Measurements on In2O3 (R-3c) find an optical gap of 3.7 eV (corundum (α)).
Q: What does PBE+D3(BJ) give for rh-indium oxide?
A: The calculated band gap Eg is 0.91 eV.

Q: What does PBE give for the beta-tin nitride(0001) surface (6.9 Å film)?
A: The surface formation energy is 1.48 J m-2.

Q: What does PBE give for a neutral iron-site vacancy in cubic iron monoaluminide [Pm-3m, cubic] (32-atom cell)?
A: The avg. 1NN radial relaxation around the defect (+ outward, − inward) is -0.030 Å and the maximum host-atom displacement is 0.077 Å.

Q: What does PBE give for the full-Heusler NbFe2Al(110) surface (8.4 Å film) (remark: doubtful)?
A: The surface formation energy is 2.64 J m-2.

Q: What does optB86b-vdW give for hexagonal CoAg [P-6m2, hexagonal]?
A: The mean density of states in a window of roughly ±0.2 eV centred on EF is 1.141 states/eV per atom, the mean carrier speed at the Fermi energy is 2.971 10⁵ m/s, the DOS spin polarization near EF is -73.82 % and the largest atomic spin magnetic moment is 1.729 μB.

Task: estimate the HSE06 result for a manganese substitutional on lithium (site 1 of 2) in β-lithium phosphate [Pmn21, orthorhombic] (8.33% Mn).
Answer: calculated HOMO-LUMO energy gap ΔEHL 1.215 eV, net spin magnetic moment per cell 4 μB and largest atomic spin magnetic moment 3.596 μB

Q: What does r2SCAN give for the monoclinic CaZrCo4Si4(010) surface [C2/m, monoclinic] (5.7 Å film) (remark: doubtful: it includes the strain energy of another functional's geometry)?
A: The surface formation energy is 2.33 J m-2.

Task: estimate the PBE result for the orthorhombic AgLiS(100) surface [Cmcm, orthorhombic] (9.0 Å film).
Answer: calculated band gap Eg 2.20 eV

Task: estimate the PBEsol result for the (0001) surface of hexagonal diamond Sn [P63/mmc] (3.8 Å film, hydrogen-capped).
Answer: centre-to-centre vertical distance between the film's highest and lowest atoms other than hydrogen 0.841 Å and shortest distance between non-H atoms 2.788 Å

Task: estimate the r2SCAN result for trigonal Sc2TiRu3 [P-3m1, trigonal] (remark: doubtful).
Answer: mean density of states in a window of roughly ±0.4 eV centred on EF 0.589 states/eV per atom

Q: What does rev-vdW-DF2 give for a two-dimensional (2D) nanosheet of monoclinic Ge4SSeTe2 [Pm, monoclinic] (2 layers)?
A: The average nearest-neighbor distance ⟨dNN⟩ is 2.585 Å, the thickness t measured between outermost atomic centres is 19.72 Å and the average spacing between neighboring layers is 11.36 Å.

Q: What does PBEsol give for tetragonal Nb2Rh5Cu2Al5 [P4mm, tetragonal]?
A: The formation enthalpy is -0.70 eV/atom.

Task: estimate the PBE+D3(BJ) result for a sheet of SbTaSe4 [Cm] (1 layer).
Answer: WF 5.36 eV

Task: estimate the PBE result for the cubic LaAu(110) surface [Pm-3m, cubic] (15.8 Å film).
Answer: mean density of states in a window of roughly ±0.2 eV centred on EF 0.941 states/eV per atom

Q: What does PBE+D3(BJ) give for a sheet of 6R-TaSe2 [R3m] (4 layers)?
A: The cleaving energy is 0.67 J m-2.

Q: What does MACE-MPA-0 (machine-learned potential) give for a lithium substitutional on copper in tetragonal HgBa2CuO4 [P4/mmm, tetragonal] (1 in 4)?
A: The substitution energy is -2.06 eV.

Q: What does PBEsol give for monoclinic SnSiGe2 [Cm, monoclinic]?
A: The formation enthalpy is 0.06 eV/atom.

In experiments on bulk GaP (F-43m), the band gap is 2.26 eV (approximate).
Q: What does HSE06@PBE give for the zinc-blende gallium phosphide(110) surface (3.8 Å film)?
A: The calculated band gap Eg is 2.56 eV.

Q: What does PBEsol give for the (100) surface of tetragonal WO3 [P4/ncc] (5.2 Å film)?
A: The IP is 8.35 eV.

Q: What does PBEsol give for the monoclinic Pb2SSe(010) surface [C2/m, monoclinic] (6.3 Å film)?
A: The WF is 4.09 eV.

Task: estimate the revPBE+D3(BJ) result for the orthorhombic copper dialuminide(010) surface [Cmmm, orthorhombic] (17.4 Å film).
Answer: WF 4.35 eV

Q: What does PBEsol give for the alpha-tantalum hemicarbide(10-10) surface (16.1 Å film)?
A: The average nearest-neighbor distance ⟨dNN⟩ is 2.154 Å, the distance between the top and bottom atomic planes of the slab is 14.73 Å and the smallest interatomic separation is 2.087 Å.

Task: estimate the PBE result for a silver substitutional on nickel in trigonal NiCuAl3 [P3m1, trigonal] (1 in 6).
Answer: mean density of states in a window of roughly ±0.4 eV centred on EF 0.222 states/eV per atom

Q: What does PBEsol+D3 give for the (11-20) surface of InGaAlAs3 [P3m1] (6.2 Å film)?
A: The IP is 5.14 eV.

Task: estimate the PBEsol result for trigonal VSi3C4 [P3m1, trigonal].
Answer: mean density of states in a window of roughly ±0.4 eV centred on EF 0.278 states/eV per atom, DOS spin polarization near EF 35.36 % and largest atomic spin magnetic moment 0.682 μB

Q: What does PBE give for monoclinic ZrHf5C3N3 [Cm, monoclinic]?
A: The density is 12.05 g/cm^3, the average nearest-neighbor distance ⟨dNN⟩ is 2.285 Å, the unit-cell parameter a is 16.91 Å, the cell length b is 3.258 Å, the cell parameter along the c axis is 5.633 Å and the cell angle beta (conventional cell) is 109.4 degrees.

Task: estimate the PBE result for ZrO2 [C2/m].
Answer: unit-cell parameter a 13.33 Å, cell length b 4.007 Å, cell parameter along the c axis 7.101 Å and cell angle beta (conventional cell) 107.1 degrees

Task: estimate the MACE-MPA-0 (machine-learned potential) result for Mg8ZnCdO10 [C2/m].
Answer: VRH shear modulus G 92.14 GPa, polycrystalline Young's modulus (Hill) 228.5 GPa, maximum phonon frequency at Γ (simulation cell) 576.7 1/cm, excess enthalpy over a mechanical mixture of Immm Mg4ZnO5 and Immm Mg4CdO5 1.445 meV per atom, Poisson's ratio (Hill) 0.240 and isotropic aggregate VP 7.860 km s⁻¹

Q: What does LDA give for a two-dimensional (2D) nanosheet of monoclinic Sn2S3Se [C2/m, monoclinic] (1 layer)?
A: The calculated direct band gap is 0.938 eV.

Task: estimate the PBE result for a germanium substitutional on silicon in ThCr2Si2-type YIr2Si2 (1 in 10) (remark: doubtful: it includes the strain energy of another functional's geometry).
Answer: substitution energy 0.91 eV

When W (Im-3m) is measured, a = 3.158 Å (bcc, 298 K).
Task: estimate the PBEsol result for body-centered cubic tungsten.
Answer: unit-cell parameter a 3.153 Å

Task: estimate the PBE result for a neutral strontium self-interstitial in tetragonal LiSrN [P42/mmc, tetragonal] (24-atom cell) (remark: doubtful).
Answer: net spin magnetic moment per cell 0.296 μB and largest atomic spin magnetic moment 0.011 μB